Simulation summary

gas-phase reaction ZnH(OMe) → Zn(OMe) + H by a collision-limit estimate on ωB97M-V//PBE0-D3(BJ) (remark: not checked against measurements) => log10 of an upper bound on the high-pressure rate constant in s⁻¹ (200 °C) -21.2, log10 of an upper bound on the high-pressure rate constant in s⁻¹ (300 °C) -14.6, log10 of an upper bound on the high-pressure rate constant in s⁻¹ (400 °C) -9.9
gas-phase reaction ZnH(NEt2) → Zn(NEt2) + H by a collision-limit estimate on CCSD(T)//PBE0-D3(BJ) (remark: not checked against measurements) => log10 of an upper bound on the high-pressure rate constant in s⁻¹ (200 °C) -22.0, log10 of an upper bound on the high-pressure rate constant in s⁻¹ (300 °C) -15.2, log10 of an upper bound on the high-pressure rate constant in s⁻¹ (400 °C) -10.4
the gas-phase reaction Y(OMe)3 → Y(OMe)2 + OMe by a collision-limit estimate on ωB97M-V//PBE0-D3(BJ) (remark: not checked against measurements) => log10 of an upper bound on the high-pressure rate constant in s⁻¹ (200 °C) -33.3, log10 of an upper bound on the high-pressure rate constant in s⁻¹ (300 °C) -24.4, log10 of an upper bound on the high-pressure rate constant in s⁻¹ (400 °C) -18.2
the gas-phase reaction Cu(hfac)2(thf) → Cu(hfac)2 + THF, hfac: hexafluoroacetylacetonato, thf: tetrahydrofuran by a collision-limit estimate on ωB97M-V//PBE0-D3(BJ) (remark: not checked against measurements) => log10 of an upper bound on the high-pressure rate constant in s⁻¹ (200 °C) 11.5, log10 of an upper bound on the high-pressure rate constant in s⁻¹ (300 °C) 12.8
gas-phase reaction Zr(iBu)(OMe)3 → Zr(OMe)3 + iBu by a collision-limit estimate on CCSD(T)//PBE0-D3(BJ) (remark: not checked against measurements) => log10 of an upper bound on the high-pressure rate constant in s⁻¹ (200 °C) -11.1, log10 of an upper bound on the high-pressure rate constant in s⁻¹ (300 °C) -5.6, log10 of an upper bound on the high-pressure rate constant in s⁻¹ (400 °C) -1.7
the gas-phase reaction [InMe2(OH)]2 → 2 InMe2(OH) by a collision-limit estimate on CCSD(T)//PBE0-D3(BJ) (remark: not checked against measurements) => log10 of an upper bound on the high-pressure rate constant in s⁻¹ (200 °C) -2.4, log10 of an upper bound on the high-pressure rate constant in s⁻¹ (300 °C) 1.5, log10 of an upper bound on the high-pressure rate constant in s⁻¹ (400 °C) 4.2
the gas-phase reaction Hf(OMe)4(py) → Hf(OMe)4 + pyridine, py: pyridine by a collision-limit estimate on ωB97M(2)//PBE0-D3(BJ) (remark: not checked against measurements) => log10 of an upper bound on the high-pressure rate constant in s⁻¹ (200 °C) 10.7, log10 of an upper bound on the high-pressure rate constant in s⁻¹ (300 °C) 12.0, log10 of an upper bound on the high-pressure rate constant in s⁻¹ (400 °C) 12.9
gas-phase reaction ZrCl(NMe2)3 → Zr(NMe2)3 + Cl by a collision-limit estimate on ωB97M-V//PBE0-D3(BJ) (remark: not checked against measurements) => log10 of an upper bound on the high-pressure rate constant in s⁻¹ (200 °C) -41.7, log10 of an upper bound on the high-pressure rate constant in s⁻¹ (300 °C) -31.4, log10 of an upper bound on the high-pressure rate constant in s⁻¹ (400 °C) -24.2
gas-phase reaction Ru(PhEt)(cod) → Ru(PhEt) + cod, PhEt: ethylbenzene, cod: 1,5-cyclooctadiene by a collision-limit estimate on CCSD(T)//PBE0-D3(BJ) (remark: not checked against measurements) => log10 of an upper bound on the high-pressure rate constant in s⁻¹ (200 °C) -21.7, log10 of an upper bound on the high-pressure rate constant in s⁻¹ (300 °C) -14.1, log10 of an upper bound on the high-pressure rate constant in s⁻¹ (400 °C) -8.8
the gas-phase reaction Ga(iPr-fmd)3 → Ga(iPr-fmd)2 + iPr-fmd, iPr-fmd: N,N'-diisopropylformamidinato by a collision-limit estimate on r2SCAN-D4//PBE0-D3(BJ) (remark: not checked against measurements) => log10 of an upper bound on the high-pressure rate constant in s⁻¹ (200 °C) -14.5, log10 of an upper bound on the high-pressure rate constant in s⁻¹ (300 °C) -8.0, log10 of an upper bound on the high-pressure rate constant in s⁻¹ (400 °C) -3.5
the gas-phase reaction Ga(CH2tBu)Cl2 → GaCl2 + CH2tBu by a collision-limit estimate on r2SCAN-D4//PBE0-D3(BJ) (remark: not checked against measurements) => log10 of an upper bound on the high-pressure rate constant in s⁻¹ (200 °C) -10.9, log10 of an upper bound on the high-pressure rate constant in s⁻¹ (300 °C) -5.5, log10 of an upper bound on the high-pressure rate constant in s⁻¹ (400 °C) -1.6
gas-phase reaction SbH2(OSiMe3) → SbH2 + OSiMe3 by a collision-limit estimate on r2SCAN-D4//PBE0-D3(BJ) (remark: not checked against measurements) => log10 of an upper bound on the high-pressure rate constant in s⁻¹ (200 °C) -16.2, log10 of an upper bound on the high-pressure rate constant in s⁻¹ (300 °C) -10.2, log10 of an upper bound on the high-pressure rate constant in s⁻¹ (400 °C) -5.9
gas-phase reaction [GaMe]2 → 2 GaMe by a collision-limit estimate on r2SCAN-D4//PBE0-D3(BJ) (remark: not checked against measurements) => log10 of an upper bound on the high-pressure rate constant in s⁻¹ (200 °C) 10.5, log10 of an upper bound on the high-pressure rate constant in s⁻¹ (300 °C) 11.5, log10 of an upper bound on the high-pressure rate constant in s⁻¹ (400 °C) 12.2
gas-phase reaction GaEt3(NMe3) → GaEt3 + NMe3 by a collision-limit estimate on ωB97M-V//PBE0-D3(BJ) (remark: not checked against measurements) => log10 of an upper bound on the high-pressure rate constant in s⁻¹ (200 °C) 9.4, log10 of an upper bound on the high-pressure rate constant in s⁻¹ (300 °C) 10.9, log10 of an upper bound on the high-pressure rate constant in s⁻¹ (400 °C) 12.0
gas-phase reaction ZrF4(NMe3) → ZrF4 + NMe3 by a collision-limit estimate on ωB97M(2)//PBE0-D3(BJ) (remark: not checked against measurements) => log10 of an upper bound on the high-pressure rate constant in s⁻¹ (200 °C) 5.8, log10 of an upper bound on the high-pressure rate constant in s⁻¹ (300 °C) 8.0, log10 of an upper bound on the high-pressure rate constant in s⁻¹ (400 °C) 9.5
gas-phase reaction InH2(OH) → InH(OH) + H by a collision-limit estimate on ωB97M-V//PBE0-D3(BJ) (remark: not checked against measurements) => log10 of an upper bound on the high-pressure rate constant in s⁻¹ (200 °C) -15.9, log10 of an upper bound on the high-pressure rate constant in s⁻¹ (300 °C) -10.2, log10 of an upper bound on the high-pressure rate constant in s⁻¹ (400 °C) -6.2
gas-phase reaction Cr(CO)5(OH2) → Cr(CO)4(OH2) + CO by a collision-limit estimate on CCSD(T)//PBE0-D3(BJ) (remark: not checked against measurements; a structure keeps a stray imaginary mode; the program warned about an electronic state) => log10 of an upper bound on the high-pressure rate constant in s⁻¹ (200 °C) 3.2, log10 of an upper bound on the high-pressure rate constant in s⁻¹ (300 °C) 5.7, log10 of an upper bound on the high-pressure rate constant in s⁻¹ (400 °C) 7.5
gas-phase reaction CoCl2(NH3) → CoCl2 + NH3 by a collision-limit estimate on ωB97M-V//PBE0-D3(BJ) (remark: not checked against measurements) => log10 of an upper bound on the high-pressure rate constant in s⁻¹ (200 °C) 4.7, log10 of an upper bound on the high-pressure rate constant in s⁻¹ (300 °C) 6.6, log10 of an upper bound on the high-pressure rate constant in s⁻¹ (400 °C) 8.0
gas-phase reaction AsCl2(NMe2) → AsCl2 + NMe2 by a collision-limit estimate on ωB97M(2)//PBE0-D3(BJ) (remark: not checked against measurements) => log10 of an upper bound on the high-pressure rate constant in s⁻¹ (200 °C) -9.5, log10 of an upper bound on the high-pressure rate constant in s⁻¹ (300 °C) -4.5, log10 of an upper bound on the high-pressure rate constant in s⁻¹ (400 °C) -1.0
gas-phase reaction InMe3(thf) → InMe3 + THF, thf: tetrahydrofuran by a collision-limit estimate on PBE0-D3(BJ) (remark: not checked against measurements) => log10 of an upper bound on the high-pressure rate constant in s⁻¹ (200 °C) 12.5
gas-phase reaction TaCl2(NH2)3 → TaCl(NH2)3 + Cl by a collision-limit estimate on ωB97M(2)//PBE0-D3(BJ) (remark: not checked against measurements) => log10 of an upper bound on the high-pressure rate constant in s⁻¹ (200 °C) -28.2, log10 of an upper bound on the high-pressure rate constant in s⁻¹ (300 °C) -20.2, log10 of an upper bound on the high-pressure rate constant in s⁻¹ (400 °C) -14.6
the gas-phase reaction [Sc(iPr)3]2 → 2 Sc(iPr)3 by a collision-limit estimate on PBE0-D3(BJ) (remark: not checked against measurements) => log10 of an upper bound on the high-pressure rate constant in s⁻¹ (200 °C) 0.0, log10 of an upper bound on the high-pressure rate constant in s⁻¹ (300 °C) 3.7, log10 of an upper bound on the high-pressure rate constant in s⁻¹ (400 °C) 6.3
the gas-phase reaction PbCl4 → PbCl3 + Cl by a collision-limit estimate on ωB97M(2)//PBE0-D3(BJ) (remark: not checked against measurements) => log10 of an upper bound on the high-pressure rate constant in s⁻¹ (200 °C) -10.6, log10 of an upper bound on the high-pressure rate constant in s⁻¹ (300 °C) -5.7, log10 of an upper bound on the high-pressure rate constant in s⁻¹ (400 °C) -2.2
gas-phase reaction AlMeF2 → AlMeF + F by a collision-limit estimate on PBE0-D3(BJ) (remark: not checked against measurements) => log10 of an upper bound on the high-pressure rate constant in s⁻¹ (200 °C) -52.3, log10 of an upper bound on the high-pressure rate constant in s⁻¹ (300 °C) -40.1, log10 of an upper bound on the high-pressure rate constant in s⁻¹ (400 °C) -31.6
gas-phase reaction AlCl2(hfac) → AlCl2 + hfac, hfac: hexafluoroacetylacetonato by a collision-limit estimate on PBE0-D3(BJ) (remark: not checked against measurements) => log10 of an upper bound on the high-pressure rate constant in s⁻¹ (200 °C) -40.2, log10 of an upper bound on the high-pressure rate constant in s⁻¹ (300 °C) -29.5, log10 of an upper bound on the high-pressure rate constant in s⁻¹ (400 °C) -21.9
the gas-phase reaction CoCp(CO)2 → CoCp(CO) + CO by a collision-limit estimate on r2SCAN-D4//PBE0-D3(BJ) (remark: not checked against measurements) => log10 of an upper bound on the high-pressure rate constant in s⁻¹ (200 °C) -2.5, log10 of an upper bound on the high-pressure rate constant in s⁻¹ (300 °C) 1.1, log10 of an upper bound on the high-pressure rate constant in s⁻¹ (400 °C) 3.7
the gas-phase reaction SiMe3I → SiMe2I + Me by a collision-limit estimate on ωB97M-V//PBE0-D3(BJ) (remark: not checked against measurements) => log10 of an upper bound on the high-pressure rate constant in s⁻¹ (200 °C) -23.8, log10 of an upper bound on the high-pressure rate constant in s⁻¹ (300 °C) -16.4, log10 of an upper bound on the high-pressure rate constant in s⁻¹ (400 °C) -11.1
gas-phase reaction W(O)H4 → W(O)H3 + H by a collision-limit estimate on ωB97M(2)//PBE0-D3(BJ) (remark: not checked against measurements) => log10 of an upper bound on the high-pressure rate constant in s⁻¹ (200 °C) -13.0, log10 of an upper bound on the high-pressure rate constant in s⁻¹ (300 °C) -7.7, log10 of an upper bound on the high-pressure rate constant in s⁻¹ (400 °C) -4.0
gas-phase reaction GeMe2(OMe)2 → GeMe(OMe)2 + Me by a collision-limit estimate on ωB97M(2)//PBE0-D3(BJ) (remark: not checked against measurements) => log10 of an upper bound on the high-pressure rate constant in s⁻¹ (200 °C) -19.1, log10 of an upper bound on the high-pressure rate constant in s⁻¹ (300 °C) -12.5, log10 of an upper bound on the high-pressure rate constant in s⁻¹ (400 °C) -7.8
gas-phase reaction Cr(CO)5(PEt3) → Cr(CO)4(PEt3) + CO by a collision-limit estimate on CCSD(T)//PBE0-D3(BJ) (remark: not checked against measurements; the program warned about an electronic state) => log10 of an upper bound on the high-pressure rate constant in s⁻¹ (200 °C) -1.2, log10 of an upper bound on the high-pressure rate constant in s⁻¹ (300 °C) 2.3, log10 of an upper bound on the high-pressure rate constant in s⁻¹ (400 °C) 4.7
gas-phase reaction [InH]2 → 2 InH by a collision-limit estimate on r2SCAN-D4//PBE0-D3(BJ) (remark: not checked against measurements) => log10 of an upper bound on the high-pressure rate constant in s⁻¹ (200 °C) 1.5, log10 of an upper bound on the high-pressure rate constant in s⁻¹ (300 °C) 3.9, log10 of an upper bound on the high-pressure rate constant in s⁻¹ (400 °C) 5.7
gas-phase reaction ZrMe(NMe2)3 → Zr(NMe2)3 + Me by a collision-limit estimate on CCSD(T)//PBE0-D3(BJ) (remark: not checked against measurements) => log10 of an upper bound on the high-pressure rate constant in s⁻¹ (200 °C) -15.8, log10 of an upper bound on the high-pressure rate constant in s⁻¹ (300 °C) -9.9, log10 of an upper bound on the high-pressure rate constant in s⁻¹ (400 °C) -5.8